Simulation summary

When Co solute atom at the [001] symmetric tilt Σ5 (210) grain boundary in face-centred cubic Rh (solute on the Rh site 3.6 Å away from the interface plane, boundary area of 0.81 nm² per solute atom) is calculated with r2SCAN meta-GGA (remark: this method missed its lab check), the segregation energy from a substitutional site in bulk Rh (negative if bound) is -0.08 eV.